Computed values

## pristine Mo(110), Mo(C6H6)2 adsorbed on a full inhibitor layer of bis(dimethylamino)dimethylsilane (bound by SiMe2(NMe2)2 → SiC6H17N2* + ½ H2; 2.0 per nm²), 1.54 nm² surface unit cell
optB88-vdW//r²SCAN+rVV10 results
remark: not checked against measurements; a structure isn't fully relaxed
molecular adsorption energy, E(surface + molecule) − E(surface) − E(molecule): -0.81 eV

## methylated amorphous SiO2 (a model of SiOCH), with 2.8 Si-CH3 and 1.4 OH per nm², dimethylbis(methylcyclopentadienyl)hafnium adsorbed, 1.45 nm² cell
ωB97M-V//r²SCAN+rVV10 results
remark: not checked against measurements; one patch of a glass that a learned potential made; the slab may have a lower form
molecular adsorption energy, E(surface + molecule) − E(surface) − E(molecule): -0.89 eV

## amorphous Si3N4 with 4.3 NH2 and 4.3 NH per nm², 1,2,4-triazole adsorbed, 1.16 nm² cell
rev-vdW-DF2//r²SCAN+rVV10 results
remark: not checked against measurements; one patch of a glass that a learned potential made; the slab has a lower form
molecular adsorption energy, E(surface + molecule) − E(surface) − E(molecule): -1.03 eV

## pristine Cu(111), bis(ethylcyclopentadienyl)ruthenium adsorbed on a full inhibitor layer of 1-hexyne (bound by BuCCH → C6H9* + ½ H2; 6.1 per nm²), less one molecule per cell,, 1.48 nm² surface unit cell
rev-vdW-DF2//r²SCAN+rVV10 results
remark: not checked against measurements
molecular adsorption energy, E(surface + molecule) − E(surface) − E(molecule): -0.63 eV

## bare W(110), HfCl4 adsorbed on a full inhibitor layer of 1,2,4-triazole (bound by triazole → C2H3N3*; 2.7 per nm²), less one molecule per cell,, 1.48 nm² cell
optB88-vdW//r²SCAN+rVV10 results
remark: not checked against measurements
molecular adsorption energy, E(surface + molecule) − E(surface) − E(molecule): -3.03 eV

## bare Ru(0001), tricarbonyl(trimethylenemethane)ruthenium adsorbed on a full inhibitor layer of C6H6 (bound by C6H6 → C6H6*; 2.5 per nm²), less one molecule per cell,, 1.57 nm² cell
optB88-vdW//r²SCAN+rVV10 results
remark: not checked against measurements
molecular adsorption energy, E(surface + molecule) − E(surface) − E(molecule): -3.44 eV

## amorphous HfO$_{2}$ with 6.7 OH/nm², H2O adsorbed on a full inhibitor layer of pivalic acid (bound by tBuCOOH + OH* → C5H9O2* + H2O; 3.3 per nm²), 1.19 nm² surface unit cell
optB88-vdW//r²SCAN+rVV10 results
remark: r2SCAN+rVV10 missed its lab check on layers' densities and losses; one patch of a glass that a learned potential made
molecular adsorption energy, E(surface + molecule) − E(surface) − E(molecule): -0.76 eV

## amorphous Al$_{2}$O$_{3}$ with 7.2 OH/nm², MoOF4 adsorbed on a full inhibitor layer of acetic acid (bound by AcOH + OH* → C2H3O2* + H2O; 5.4 per nm²), less one molecule per cell,, 1.11 nm² surface unit cell
HSE06-D3(BJ)//r²SCAN+rVV10 results
remark: not checked against measurements; a better pose may have been missed; includes a rearrangement of the surface; one patch of a glass that a learned potential made; the reference layer relaxed to a lower form; the slab has a lower form
molecular adsorption energy, E(surface + molecule) − E(surface) − E(molecule): -1.04 eV